First-principles data

At the r²SCAN level, silver plumbite (Ag2PbO2) (No. 15) shows a lattice thermal conductivity along the most conductive direction at 300 K (BTE, r2SCAN) of 3.15 W/m·K. At the r²SCAN level, a (0 1 0)-oriented surface of gallium antimonate (GaSbO4) (No. 14) shows a surface energy σ of 1.29 J m-2. According to HSE06+D3, aluminium monosulfide (AlS) (No. 166) has a theoretical smallest direct band-gap energy Eg,dir of 3.21 eV, a volumetric mass density of 2.34 g cm⁻³ and a decomposition energy (negative if stable) of 86 meV/atom. At the r²SCAN level, a (1 0 2)-oriented surface of Ni3Ti2P3 (No. 62) (ISPIN = 1) shows a surface energy σ of 1.63 J m-2.